DFT results

| crystal | symmetry | system | theory | remark | result |
|---|---|---|---|---|---|
| M-YTaO4 | C2/c | Pd substituting for Y, 1 in 4 | mBJ | - | net spin magnetisation per cell 1 Bohr magnetons; largest on-site spin moment 0.709 Bohr magnetons |
| In2ZnGeO6 | R3 | Mg-on-In substitution (site 1 of 2), 1 of 8 replaced | r²SCAN+D3(BJ)-ATM | - | net spin magnetisation per cell 1 Bohr magnetons; largest on-site spin moment 0.062 Bohr magnetons |
| SbBrCl3 | P1 | neutral Cl vacancy (site 4 of 6), 30-atom cell | r²SCAN+D3(BJ) | - | net spin magnetisation per cell 1 Bohr magnetons; largest on-site spin moment 0.196 Bohr magnetons |
| Ni6SrP2 | P4/mmm | neutral interstitial Ni, simulation box of 36 atoms | DFT-r2SCAN | doubtful | net spin magnetisation per cell 6.598 Bohr magnetons |
| Al2InBN4 | P-42m | Ti-on-In substitution, 1 of 8 replaced | DFT-HSE06 | - | net spin magnetisation per cell 1 Bohr magnetons; largest on-site spin moment 0.079 Bohr magnetons |
| ordered Sn0.5Si0.5O2 | Cmmm | Bi-on-Si substitution, 1 of 4 replaced | PBEsol+D3(BJ) | doubtful | net spin magnetisation per cell 0.246 Bohr magnetons; largest on-site spin moment 0.030 Bohr magnetons |
| CdAs2 | I4_122 | Cr-on-Cd substitution, 1 of 16 replaced | DFT-PBEsol | - | net spin magnetisation per cell 3.985 Bohr magnetons; largest on-site spin moment 3.520 Bohr magnetons |
| Ag3SbF12 | P-1 | neutral missing F atom (site 4 of 6), simulation box of 32 atoms | DFT-PBEsol | doubtful: the moment doesn't fit the electron count, so bands are partly filled on this k-mesh | net spin magnetisation per cell 0.582 Bohr magnetons; largest on-site spin moment 0.124 Bohr magnetons |
| Tl2LaNaI6 | R3 | Zn-on-Na substitution, 1 of 4 replaced | DFT-PBEsol | - | net spin magnetisation per cell 1 Bohr magnetons; largest on-site spin moment 0.281 Bohr magnetons |
| FrTl2Cl3 | I4/mmm | neutral Cl vacancy (next to 1 Fr and 5 Tl), 30-atom cell | DFT-r2SCAN | - | net spin magnetisation per cell 1 Bohr magnetons; largest on-site spin moment 0.225 Bohr magnetons |
| CuB2SnO6 | P-1 | F-on-O substitution (site 1 of 3), 1 of 18 replaced | DFT-r2SCAN | - | net spin magnetisation per cell 2 Bohr magnetons; largest on-site spin moment 0.548 Bohr magnetons |
| CrLi2O2F | P-3m1 | Hg-on-Li substitution, 1 of 8 replaced | DFT-PBEsol | not the ground state | net spin magnetisation per cell 12.96 Bohr magnetons; largest on-site spin moment 2.561 Bohr magnetons |
| PbCaF6 | Fm-3m | vanadium-on-Pb substitution, 1 of 4 replaced | DFT-PBEsol | doubtful: the moment doesn't fit the electron count, so bands are partly filled on this k-mesh | net spin magnetisation per cell 0.896 Bohr magnetons; largest on-site spin moment 0.844 Bohr magnetons |
| cubic BAs | F-43m | Pd-on-B substitution, 1 of 27 replaced | mBEEF | doubtful | net spin magnetisation per cell 0.180 Bohr magnetons; largest on-site spin moment 0.045 Bohr magnetons |
| MgC2 | P4_2/mnm | Ag-on-Mg substitution, 1 of 16 replaced | DFT-PBEsol | - | net spin magnetisation per cell 1 Bohr magnetons; largest on-site spin moment 0.342 Bohr magnetons |
| ordered AlP0.2As0.4Sb0.4 | R3m | neutral interstitial Cu atom, simulation box of 40 atoms | EV93 | doubtful: the moment doesn't fit the electron count, so bands are partly filled on this k-mesh | net spin magnetisation per cell 0.564 Bohr magnetons; largest on-site spin moment 0.052 Bohr magnetons |
| Fe4ZrHf2Ge4 | C2/m | neutral Hf on the Ge site (6-fold site), simulation box of 33 atoms | DFT-r2SCAN | - | net spin magnetisation per cell 22.94 Bohr magnetons; largest on-site spin moment 2.607 Bohr magnetons |
| WBa2O5 | Pnma | Pt-on-W substitution, 1 of 4 replaced | TASK | - | net spin magnetisation per cell 2.006 Bohr magnetons; largest on-site spin moment 0.727 Bohr magnetons |
| Ga4P3Sb | R3m | neutral Ga-on-P antisite (site 2 of 3), 32-atom cell | DFT-PBEsol | doubtful | net spin magnetisation per cell 0.145 Bohr magnetons; largest on-site spin moment 0.027 Bohr magnetons |
| CuRb4Si2O7 | P-1 | S-on-O substitution (site 3 of 4), 1 of 14 replaced | TASK | - | net spin magnetisation per cell 1.993 Bohr magnetons; largest on-site spin moment 0.583 Bohr magnetons |
| ordered RbMg0.5Zn0.5F3 | P4/mmm | neutral missing Rb atom, simulation box of 30 atoms | SOGGA | - | net spin magnetisation per cell 0.986 Bohr magnetons; largest on-site spin moment 0.114 Bohr magnetons |
| Ag3RuCa2O6 | C2/m | Zn-on-Ag substitution (3-fold site), 1 of 9 replaced | DFT-r2SCAN | not the ground state | net spin magnetisation per cell 8 Bohr magnetons; largest on-site spin moment 1.720 Bohr magnetons |
| Al2Fe3Si3 | P-1 | Nb-on-Al substitution (15-fold site), 1 of 8 replaced | optB86b-vdW | - | net spin magnetisation per cell 1.952 Bohr magnetons; largest on-site spin moment 0.408 Bohr magnetons |
| NiCo3BaO8 | R-3m | Cu-on-Ni substitution, 1 of 4 replaced | r²SCAN+rVV10 | - | net spin magnetisation per cell 7 Bohr magnetons; largest on-site spin moment 0.982 Bohr magnetons |
| OsK2Cs2O4 | C2/m | In-on-Os substitution, 1 of 4 replaced | r²SCAN+D3(BJ)-ATM | - | net spin magnetisation per cell 5 Bohr magnetons; largest on-site spin moment 0.837 Bohr magnetons |
| wolframite-type TaScO4 | - | C-on-O substitution (next to 2 Sc and 1 Ta), 1 of 16 replaced | AM05 | - | net spin magnetisation per cell 2 Bohr magnetons; largest on-site spin moment 1.358 Bohr magnetons |
| NaRb5O2Te | P4/mmm | neutral Te on the Na site, simulation box of 36 atoms | DFT-PBEsol | - | net spin magnetisation per cell 1 Bohr magnetons; largest on-site spin moment 0.240 Bohr magnetons |
| Mo2S2SeTe | P-6m2 | I substituting for Se, 1 in 6 | DFT (LDA) | doubtful: the moment doesn't fit the electron count, so bands are partly filled on this k-mesh | net spin magnetisation per cell 0.602 Bohr magnetons; largest on-site spin moment 0.151 Bohr magnetons |
| ordered Ga0.5Al0.5Te0.5S0.5 | P3m1 | Bi-on-Te substitution, 1 of 9 replaced | r²SCAN+D3(BJ) | doubtful: the moment doesn't fit the electron count, so bands are partly filled on this k-mesh | net spin magnetisation per cell 0.556 Bohr magnetons; largest on-site spin moment 0.101 Bohr magnetons |
| YZrCu4Si4 | P4/mmm | Fe substituting for Cu, 12.5% Fe | DFT-r2SCAN | doubtful | net spin magnetisation per cell 1.895 Bohr magnetons |
| Al5In2As6Sb | Cm | neutral missing As atom (site 1 of 6), simulation box of 42 atoms | DFT-HSE06 | doubtful | net spin magnetisation per cell 1 Bohr magnetons |
| ordered Cd0.75Zn0.25S | P3m1 | Cu-on-Zn substitution (site 1 of 2), 1 of 6 replaced | r²SCAN+rVV10 | - | net spin magnetisation per cell 1 Bohr magnetons; largest on-site spin moment 0.437 Bohr magnetons |